Computed values

When a Zn atom (bonded to 5 O; 3.31 Å from the defect) at an O vacancy (charge +2; the missing O was bonded to 1 In, 1 Ga and 1 Zn; nearest metals Zn at 2.0 Å, Ga at 2.3 Å, In at 2.5 Å, Ga at 3.1 Å and Ga at 3.3 Å) in InGaZnO4 in the amorphous phase is calculated with HSE06 on r2SCAN geometries (remark: such values missed their lab check; a learned potential made the glass), the C_Q(⁶⁷Zn) is -22.2 MHz.
We ran LAK on r2SCAN geometries on a Zn atom (bonded to 4 O at 1.90 to 2.01 Å) in a-InGaZnO (In:Ga:Zn = 1:1:4) (pristine, quenched model 4) (remark: such values missed their lab check; a learned potential made the glass) and found that its C_Q(⁶⁷Zn) is -20.2 MHz.
We ran HSE06 on r2SCAN geometries on a Zn atom (bonded to 4 O; 2.23 Å from the defect) at an O vacancy (charge +2; the missing O was bonded to 1 In and 3 Zn; nearest metals Zn at 2.2 Å, In at 2.4 Å, Zn at 2.8 Å, Ga at 3.0 Å and Zn at 3.0 Å) in a-InGaZnO (In:Ga:Zn = 1:3:6) (remark: such values missed their lab check; a learned potential made the glass) and found that its C_Q(⁶⁷Zn) is 16.8 MHz.